According to r²SCAN+rVV10, the reaction Cl* → Cl(g) (desorption of a radical) at a surface Ga atom on GaAs (110) surface, otherwise clean (with a bare neighbouring As atom, 1.35 nm² surface cell) has a Ga-Cl bond length before breaking of 2.20 Å.

According to HSE06 on r²SCAN+rVV10 geometries, a free-standing (100) film of 6 cation layers cut from polar orthorhombic (Pca21) Hf0.5Zr0.5O2 (polar axis c, Hf and Zr in alternate planes, in-plane lattice relaxed, with areas as cut, bare, faces named by its polarization as cut) (remark: not checked against measurements; the film left that phase as it relaxed, and what it became depends on the search; the k-mesh can miss a band edge) has a P+ surface electron affinity of 3.13 eV and an E_ea (negatively polarised face) of 3.12 eV.

At the transition-state theory on r²SCAN+rVV10 level, the reaction CH3* + H* → CH4(g) (recombinative desorption) at two bonded surface atoms (B-CH3 and N-H) on GaN (10-10) surface, otherwise clean (1.32 nm² simulation cell) (remark: this method missed its lab check on barriers) shows a common logarithm of the reaction rate constant over the barrier (s⁻¹) at T = 700 °C of 3.1, a common logarithm of the reaction rate constant over the barrier (s⁻¹) at T = 900 °C of 4.9 and a common logarithm of the reaction rate constant over the barrier (s⁻¹) at T = 1100 °C of 6.2.

At the r²SCAN-D4//ωB97X-D3(BJ) level, the gas-phase dissociative electron attachment e⁻ + BH(iPr)2 → B(iPr)2 + H⁻ (remark: not checked against measurements) shows a reaction threshold energy from thermochemistry at 0 K of 3.53 eV.

At the r²SCAN+rVV10 level, the reaction C2H5* + H* → C2H6(g) (recombinative desorption) at two bonded surface atoms (In-C2H5 and Sb-H) on otherwise clean InSb(110) (1.80 nm² cell) shows a Bader charge on the reacting Sb atom in the transition state of -0.32 e, a Bader charge on the reacting In atom in the transition state of 0.68 e, a Bader charge on the reacting H atom in the transition state of -0.10 e and a Bader charge on the reacting C atom in the transition state of -0.30 e.

At the CCSD(T)//ωB97X-D3(BJ) level, the homogeneous gas reaction in which TiHCl3 and SiH4 swap ligands to yield TiH2Cl2 and SiH3Cl (remark: not checked against measurements) shows a ΔH_r(T = 298 K) of 117.4 kJ mol⁻¹.

According to ωB97X-D3(BJ), the gas-phase protolysis Co(Me-amd)2 + HCOOH → Co(Me-amd)(HCOO) + HMe-amd (HMe-amd: N,N'-dimethylacetamidine, Me-amd: N,N'-dimethylacetamidinate) has an entropy change of the reaction at 298 K and 1 bar of 18.2 J/(mol K) and a change in zero-point energy on reaction of 3.3 kJ mol⁻¹.

According to r²SCAN + Landauer transport, the Ru-doped Σ13 (320)[001] symmetric tilt GB in fcc Cu (on Cu sites, solute coverage 4.34 atoms/nm²) (remark: this method missed its lab check on pure metals' clean boundaries; what a magnetic solute adds depends strongly on the functional; the functionals differ on the solute's moment; may not be converged) has a RA_doped − RA_clean of 0.443 fΩ m², a resistance-area product of 0.560 fΩ m², a mean electron reflectance of 39.5 % and an area-normalised Landauer conductance, G/A of 0.7054 ×10¹⁵ S/m².

At the r²SCAN ΔSCF on HSE06 geometries level, an O atom (bonded to 1 H at 0.99 Å and 2 Al at 1.78 to 1.85 Å; bonded to the added H; 2.4 Å into the amorphous Al2O3 from the interface) at an O vacancy with added H (charge +3; 2.6 Å into the amorphous Al2O3 from the interface) in a stack of amorphous Al2O3 film on amorphous InGaZn4O7 (remark: atoms' shifts narrowly missed their lab check; one small model of the interface; includes a wider rearrangement of the stack; atoms move off their sites; the passivant doesn't stay bonded at the defect) shows a ΔE_B(O 1s) referenced to the average line position inside the a-Al2O3 layer without the defect of 2.27 eV.

At the r²SCAN ΔSCF on r²SCAN+rVV10 geometries level, an O atom (bonded to H and C; donating an H bond to O) of intact adsorbed acetylacetone (enol) on hydroxyl-covered α-Al2O3(1-102) bearing 4.1 bridging and 4.1 terminal OH per nm² (coverage = 0.82/nm2) (remark: not checked against measurements; at best metastable, as a reacted form is lower) shows an O 1s CLS relative to the O bonded to H and C in gas-phase acetylacetone (Hacac) of -0.43 eV, an initial-state part of the O 1s shift (relative to O bonded to H and C in gaseous Hacac) of 0.72 eV and a final-state (screening) part of the O 1s shift (relative to O bonded to H and C in gaseous Hacac) of -1.15 eV.

At the r²SCAN-D4/SMD//B3LYP-D4 level, the aqueous cleavage of the W-O bond of WO2(OH)-OWO2OH (a cluster model of WO3) by HF (1 further explicit water, etchant at 1 mol/L, a path on which the metal first binds the new group) (remark: this method missed its lab check; the change with temperature is unreliable; the vibrations don't confirm a saddle; the metal has fewer neighbors than in many solids, so may react far more easily than its film; the metal may hold too few waters; ωB97M-V's barriers on metals are below measured ones; forms with a further bridge, which can be much lower, were left out) shows a log10 k (Eyring, per bond, k in s⁻¹, 80 °C, 1 M etchant) of 5.5.

According to r²SCAN ΔSCF, an In atom (neighbours O at 2.07, 2.08, 2.08, 2.10 and 2.63 Å; nearest metal Ga at 2.97 Å; 2.81 Å from the defect) at interstitial H (charge +1; as a hydroxyl; nearest metals Ga at 2.3 Å, Ga at 2.4 Å, In at 2.8 Å, Ga at 2.9 Å and In at 3.0 Å) in a-InGaZnO (In:Ga:Zn = 1:2:1) (remark: not checked against measurements; a learned potential made the glass; includes a lasting rearrangement of the glass; without the cell's charged background, about 0.2 eV higher per unit of positive charge) has a XPS chemical shift ΔE_b of the In 3d level relative to its mean in the defect-free film of 0.52 eV.